According to PBEsol, oxygen-deficient HfO2 in the antipolar Pbca phase, with 1.56% of oxygen sites empty and no charge compensation (Hf32O63 cell at its equilibrium lattice parameters) (remark: not checked against measurements) has an energy relative to the polar orthorhombic Pca2_1 phase of -17.4 meV per formula unit.
At the r2SCAN+rVV10 level, a surface Si atom (bonded to 4 Ti and Si, and to Hf of the adsorbate; level with the adsorbate-free surface's top heavy atom; one of 2 alike) beside intact adsorbed Hf(NMe2)4 on bare C54-TiSi2(001) (coverage 0.64 per nm²) (remark: the thin slab distorts; the surface is metastable, as it has a lower form) shows a shortest Si–Ti bond of 2.55 Å, a longest Si-Ti bond distance of 2.84 Å, a length of the Si–Si bond of 2.57 Å and a length of the Si-Hf bond to the adsorbed species of 2.85 Å.
According to transition-state theory on optB88-vdW//r2SCAN+rVV10, the reaction Ru(CO)3(tmm·H)* + H2 → RuH(CO)3* + tmm·H2 on amorphous TiO2 with 4.1 OH per nm², carrying the product of O-H* + Ru(tmm)(CO)3 → O-Ru(CO)3(tmm·H)* (1.46 nm² cell, gas at 10 Pa) (remark: not checked against measurements; one patch of a glass that a learned potential made; with estimated vibrations) has a log10(net TOF / s⁻¹) at 150 °C, without competing reactions of -12.0, a log10(net TOF / s⁻¹) at 250 °C, without competing reactions of -9.1, a log10(net TOF / s⁻¹) at 350 °C, without competing reactions of -7.1 and a log10(net TOF / s⁻¹) at 450 °C, without competing reactions of -5.7.
At the optB88-vdW//rev-vdW-DF2 level, the reaction Al(iPr-amd)(CH3)* → Al(iPr-amd)* + CH3* on Al/Ni-terminated NiAl(110) (iPr-amd: N,N'-diisopropylacetamidinate) (remark: the same calculation in rev-vdW-DF2 missed its lab check) shows a forward activation barrier from the adsorbed reactant of 0.80 eV.
According to CCSD(T)//ωB97X-D3(BJ), the gas-phase ion-pair formation e⁻ + AlMe → Al⁺ + CH3⁻ + e⁻ (remark: not checked against measurements) has a thermochemical threshold at 0 K of 8.95 eV.
At the ωB97X-D3(BJ) level, the gas-phase protolysis Rh(C2H4)2(acac) + CH3OH → Rh(C2H4)2(CH3O) + Hacac (Hacac: acetylacetone (enol), acac: acetylacetonate) shows a distance between the newly bonded Rh and O atoms in the first product of 1.95 Å, a Mayer bond index for the Rh-O bond formed in the first product of 0.64, a Hirshfeld charge q(Rh) in the first product of 0.36 e, a H–O internuclear separation for the new bond in the second-listed product of 1.01 Å and a Mayer bond order (MBO) of the newly formed H–O bond in the second product of 0.86.
According to rev-vdW-DF2//r2SCAN+rVV10, the reaction O-H* + BuCHCH2 → O-(BuCHCH2·H)* (BuCHCH2 = 1-hexene) on amorphous HfO2 with 6.7 OH per nm² (1.19 nm² cell) (remark: r2SCAN+rVV10 missed its lab check on barriers; one patch of a glass that a learned potential made) has an activation energy Ea referenced to the adsorbed state of 1.57 eV and a transition-state energy relative to the separated reactants of 0.84 eV.
At the transition-state theory on r2SCAN on r2SCAN+rVV10 geometries level, one CO molecule in SiO2 (amorphous, low density) (remark: not checked against measurements; the glass is a bond-switching model; uncertain by an order of magnitude or more; a real film may be far more permeable) shows a median log10 gas permeability over 5 cells (mol·m⁻¹·s⁻¹·Pa⁻¹, dilute limit, 25 °C) of -16.7, a median log10 gas permeability over 5 cells (mol·m⁻¹·s⁻¹·Pa⁻¹, dilute limit, 200 °C) of -16.0, a median log10 gas permeability over 5 cells (mol·m⁻¹·s⁻¹·Pa⁻¹, dilute limit, 400 °C) of -15.4 and a median log10 gas permeability over 5 cells (mol·m⁻¹·s⁻¹·Pa⁻¹, dilute limit, 900 °C) of -14.7.
According to BEEF-vdW on rev-vdW-DF2 geometries, an ordered monolayer of the carboxylic acid C7HF5O2 (R-COOH → RCOO* + ½ H2, R = pentafluorophenyl) on bare Cu(111) surface (surface density 3.64 molecules per nm², 2 in each cell) (remark: this kind of calculation missed its lab check; such changes were mostly too negative) has a ΔΦ of 0.42 eV.
According to ωB97M(2) with measured sublimation enthalpies, the reaction Rh(C2H4)2Cp(g) + 5/2 CH3CH(CH3)OH(g) → Rh(s) + 5/2 CH3C(CH3)O(g) + 9/2 C2H4(g) (remark: the same calculation in ωB97M-V missed its lab check) has a reaction enthalpy ΔH at T = 298 K of 1.95 eV.
According to DLPNO-CCSD(T)/CBS//B3LYP-D4 plus ωB97M-V/SMD solvation, the Si-N cleavage reaction in the SiN_x wet etch by aqueous NH3 (model cluster Si(OH)3-NHSiH3) (microsolvated by 3 extra waters, 1 mol/L etchant, associative route) (remark: this method missed its lab check; ωB97M-V's Si-N barriers are far below those from measured etch rates) has a Gibbs free energy of activation ΔG‡ at 25 °C for the greatest climb from the reactants or any previously reached minimum of 90.2 kJ/mol and a log10 of the Eyring rate constant per bond (s⁻¹) at 25 °C and 1 M etchant of -3.0.
At the DD-PBE0 + transition-state theory with r2SCAN prefactors level, an O vacancy holding two H in amorphous InGaZnO4 (cooled at 270 K/ps) (averaged over sites) (remark: a learned potential made the glass; not checked against measurements) shows a log10 rate constant (s⁻¹) at 100 °C for M–H → M′–H transfer over the lowest barrier, q = 0 of 0.4, a log10 rate constant (s⁻¹) at 250 °C for M–H → M′–H transfer over the lowest barrier, q = 0 of 4.0 and a log10 rate constant (s⁻¹) at 400 °C for M–H → M′–H transfer over the lowest barrier, q = 0 of 5.9.
According to LAK ΔSCF on r2SCAN geometries, a Ga atom (with a share of the trapped electrons; neighbours O at 1.85, 1.89 and 1.90 Å; nearest metal In at 2.50 Å; 2.46 Å from the defect) at interstitial H (charge -1; as a hydroxyl; nearest metals Ga at 2.5 Å, Ga at 2.5 Å, In at 2.5 Å, In at 2.6 Å and In at 2.7 Å) in amorphous In-Ga oxide (In:Ga = 3:1) (remark: not checked against measurements; a learned potential made the glass; metals trap two of the electrons, and in HSE06 such forms are almost never as stable as charge +1; without the cell's charged background, about 0.2 eV higher per unit of positive charge) has a Ga 2p core-level binding energy shift relative to the Ga average in the defect-free film of -0.20 eV.
At the PBEsol + non-self-consistent spin-orbit coupling on rescaled r2SCAN geometries level, an isolated 0.63 nm thick (100) slab of molybdenum (space group Im-3m, cubic) (conduction along [001] at 300 K, 4 atomic planes thick) (remark: not checked against measurements; functionals differ widely on its moments) shows a ballistic conductance per unit width G/W of 11.0 G₀/nm, a ballistic conductance per unit area of 1.36 ×10¹⁵ S/m², a ballistic G/A as a fraction of the bulk value of 1.05 and a conductivity relative to bulk at the same constant relaxation time of 0.505.
According to r2SCAN+rVV10, a periodic stack of TiO2 and GeO2 (001) layers sharing one rutile lattice (C2/m phase, 7/1 cation-layer periodicity, no external stress) (remark: not checked against measurements) has a mean Ti–X distance (X = bonded atom) of 1.951 Å, a shortest bond distance involving titanium of 1.900 Å, an effective co-ordination number of titanium of 5.9, a maximum Ti displacement from the ideal position of 0.08 Å, a mean Ge–X distance (X = bonded atom) of 1.902 Å and a shortest bond distance involving germanium of 1.886 Å.
At the r2SCAN ΔSCF on r2SCAN+rVV10 geometries level, a surface Ru atom (bonded to 9 Ru, and to C of the adsorbate; 0.1 Å above the adsorbate-free surface's top heavy atom; one of 2 alike) beside the adsorbed product of the step ZnEt* → Zn* + Et* (earlier: ZnEt2 dissociates at its bond to Et) on clean Ru(0001) surface (adsorbed at a surface density of 0.99 × 10¹⁴ per cm²) (remark: its lab check passed, but had no case like this; the product may have lower forms) shows an EB(Ru 3d5/2) (EF = 0, calibrated to one experimental line) of 279.78 eV, a ΔEB(Ru 3d5/2) relative to the substrate line of -0.22 eV, an initial-state component of the Ru 3d5/2 binding energy shift with respect to the substrate line of -0.15 eV and a final-state (screening) contribution to the Ru 3d5/2 binding energy shift from the substrate line of -0.07 eV.
At the ωB97X-D3(BJ) level, the activated complex through which AlH(CH3)2 and SiH2I2 exchange ligands in the gas phase to form Al(CH3)2I and SiH3I (on the singlet potential energy surface) shows a magnitude of ν_imag of 203 1/cm, a r(Al–Si) for the extra bond linking the two reactants of 2.96 Å, an order of the additional aluminum-silicon bond between the two reacting species from Mayer analysis of 0.18 and a Hirshfeld fragment charge (first reactant) of 0.01 e.
At the HSE06 on r2SCAN+rVV10 geometries level, vacancy-compensated Y-doped zinc-blende Zn0.67Mg0.33O (Y on 8.33% and vacancies on 4.17% of cation sites) (σ = 0, single SQS configuration, Zn26Mg16Y4O48) (remark: not checked against measurements) shows a valence-band maximum relative to that of the wurtzite phase, aligned at the anions of 0.06 eV and a conduction band minimum relative to that of the wurtzite phase, anion-aligned of -0.04 eV.
According to scalar-relativistic LDA, a neutral Na atom interacting with a neutral Cu atom in vacuum (lowest-lying state found, measured from the free-atom dissociation limit) (remark: not checked against measurements) has an interaction energy ΔE_int at 0.15 Å of 10713.1 eV, an interaction energy ΔE_int at 0.2 Å of 6112.5 eV, an interaction energy ΔE_int at 0.25 Å of 3886.1 eV, an interaction energy ΔE_int at 0.3 Å of 2570.2 eV, an interaction energy ΔE_int at 0.35 Å of 1724.7 eV and an interaction energy ΔE_int at 0.4 Å of 1192.4 eV.
At the RPBE//rev-vdW-DF2 level, the reaction Ti(NH3)* → Ti* + NH3* on N/Ti-terminated TiN(100) shows a forward activation barrier from the adsorbed reactant of 0.68 eV.
At the r2SCAN-D4//ωB97X-D3(BJ) level, the dissociation of an isolated SnF2I molecule into SnF2 and I⁻ upon capture of a free electron (remark: not checked against measurements) shows a thermochemical threshold at 0 K of -2.26 eV.
According to r2SCAN, the Σ41 (540)[001] symmetric tilt grain boundary in fcc Au (remark: not checked against measurements; may depend on the cell's size) has a W_sep (to plain, relaxed crystal faces) of 1.97 J m-2.
According to r2SCAN on HSE06 geometries, a boron–oxygen defect pair (B_{C}–O_{i}) in 4H-silicon carbide (space group P63mc, hexagonal) (4H polytype, charge +2, spin 1/2, on the quasi-cubic site of C, about Cs symmetry, nucleus: O with 1 B at 1.32 Å and 2 Si at 1.80 to 1.83 Å, part of the defect, 1.32 Å from the atom with the most spin) (remark: in a test radical the isotropic part was over 25% off the all-electron value) has a ¹⁷O A_iso of -20.7 MHz and a ¹⁷O dipolar hyperfine coupling T (A∥ = a_iso + 2T) of -20.5 MHz.
According to rev-vdW-DF2//r2SCAN+rVV10, the reaction N-H* + MoO2Cl2 → N-MoO2Cl* + HCl at a full inhibitor layer of 1,2,4-triazole (bound by triazole + NH2* → C2H2N3* + NH3; 3.4 per nm²) on a-Si3N4 with 4.3 NH2/nm² and 4.3 NH/nm² (1.16 nm² of surface per supercell) (remark: not checked against measurements; its edge-sharing tetrahedra may be unusually reactive; one patch of a glass that a learned potential made; the slab has a lower form) has a transition-state energy relative to the separated reactants of 0.60 eV and an activation energy Ea referenced to the adsorbed state of 1.69 eV.
At the scalar-relativistic r2SCAN level, an isolated pair of neutral Ca and Rb atoms (lowest electronic state found, positive if the Rb end is positive) shows a permanent dipole moment (PDM) at R = 0.6 Å of 1.19 D, a permanent dipole moment (PDM) at R = 0.7 Å of 1.47 D, a permanent dipole moment (PDM) at R = 0.8 Å of 0.61 D, a permanent dipole moment (PDM) at R = 0.9 Å of 0.85 D, a permanent dipole moment (PDM) at R = 1 Å of 0.89 D and a permanent dipole moment (PDM) at R = 1.1 Å of 0.49 D.
According to HSE06, substitutional antimony (SbC) in cubic diamond (carbon) (remark: a less sure level; may be too deep; the host's gap may be too narrow; not converged with the cell's size; this method missed its lab check) has an E(+/0) - E_VBM of 4.89 eV and an E_CBM - E(+/0) of 0.41 eV.
At the r2SCAN+rVV10 level, TiO2 (rutile) ((100) film strained 25% of the way to the lattice of SnO2, space group Pnn2) (remark: not checked against measurements) shows a fractional contribution of oxygen to the valence band edge of 0.98 and a Ti contribution to the conduction band minimum of 0.96.
At the ωB97X-D3(BJ) level, the insertion reaction NbI5 + SiCl2 → Nb(SiCl2I)I4 in the gas phase (remark: the bond is only partly broken in the product) shows a Nb–I distance in the product (broken bond) of 3.06 Å, a Mayer bond order between the formerly bonded Nb and I atoms in the product of 0.51, a r_Nb–Si (new bond, product geometry) of 2.56 Å, a Nb–Si Mayer bond order in the product (new bond) of 0.91, a r_Si–I (new bond, product geometry) of 2.46 Å and a Si–I Mayer bond order in the product (new bond) of 0.95.
According to scalar-relativistic CCSD(T), a neutral B atom interacting with a neutral Re atom in vacuum (lowest-lying state found, measured from the free-atom dissociation limit) (remark: not checked against measurements) has an interaction energy ΔE_int at 0.5 Å of 583.3 eV and an interaction energy ΔE_int at 0.6 Å of 326.9 eV.
According to ωB97M-V/SMD//B3LYP-D4, the second intermediate in the aqueous cleavage of the Si-N bond of Si(NH2)2(OH)-NHSiH3 (a cluster model of silicon nitride) by NH2OH (by its O) (3 further explicit waters, etchant at 1 mol/L, associative path; at this point: adduct) has a WBI(Si–N_leaving) of 0.76, an intrinsic atomic orbital partial charge on the central silicon atom of 1.76 e and an IAO-derived partial atomic charge on the N being displaced of -1.18 e.
According to HSE06 ΔSCF on r2SCAN+rVV10 geometries, an F atom (bonded to C; F-C 1.38 Å; one of 2 alike) of intact adsorbed hexafluorobutadiene on clean α-Al2O3(0001) surface (adsorbed at a surface density of 0.73 × 10¹⁴ per cm²) (remark: not checked against measurements) has a shift in fluorine 1s binding energy from that of fluorine bonded to carbon at a distance of 1.31 Å in C4F6 vapour of -3.75 eV.
At the ωB97X-D3(BJ) level, gaseous WFCl4 (name: tetrachlorofluorotungsten) shows a Hirshfeld atomic charge of W of 0.61 e, a Hirshfeld atomic charge of F of -0.14 e, a Hirshfeld q_min(Cl) of -0.17 e, a highest Hirshfeld charge on any Cl atom of -0.06 e, a Hirshfeld spin population on the W atom of 0.74 and a Hirshfeld spin population on the F atom of 0.00.